DFT results

* orthorhombic Cu2GeSe3 [Imm2]: r²SCAN lowest zone-centre optic mode frequency (negative when imaginary) 53.02 cm⁻¹
* PdPtTa2 [#65], biaxial ε∥ = +1%, (001) plane: HSE06 lowest zone-centre optic mode frequency (negative when imaginary) 54.36 cm⁻¹